Calculated properties

four-coordinate vacancy adjacent to Nb and Mg in the polar phase of HfO<sub>2</sub> (Δμ(O) = −4 eV) was studied in HSE06, where its thermal trap depth of the first electron equals 2.63 eV, its first-electron relaxation energy equals 1.04 eV and its effective correlation energy U equals 0.609 eV.